Simulation summary

At the r²SCAN+rVV10 level, Ba3Co(CN)3 (P6_3/m) shows a computed band gap of 0.70 eV.
At the hybrid DFT (HSE06) level, Ba2SiTe4 (P2_1/m) shows a computed band gap of 1.84 eV.
At the r²SCAN+rVV10 level, Pr4OsAg (F-43m) (remark: 4f levels left out) shows a computed band gap of 0.00 eV.
According to DFT (r2SCAN), LiBaSb (P4/nmm) has a computed band gap of 0.57 eV.
At the hybrid DFT (HSE06) level, Y2MgSe4 (Fd-3m) shows a computed band gap of 2.17 eV.
At the hybrid DFT (HSE06) level, In31RhTe16S32 (P1) shows a computed band gap of 1.38 eV.
At the hybrid DFT (HSE06) level, MoO(SO4) (P4/n) shows a computed band gap of 0.00 eV.
At the hybrid DFT (HSE06) level, Mg2VN3 (Cmc21) shows a computed band gap of 3.06 eV.
At the hybrid DFT (HSE06) level, KMgAsO4 (Pna2_1) shows a computed band gap of 5.49 eV.
According to GW (G0W0@r²SCAN), ScGeTe3 (P-31m) (start: r²SCAN) has a computed band gap of 1.29 eV.
According to G0W0 with spin-orbit coupling, Na3PtIn3O8 (R-3m) has a computed band gap of 3.83 eV.
Measurements on BeSe (F-43m) find a band gap of 4.0 eV. At the hybrid DFT (HSE06) level, zinc-blende beryllium selenide (F-43m) shows a computed band gap of 3.47 eV.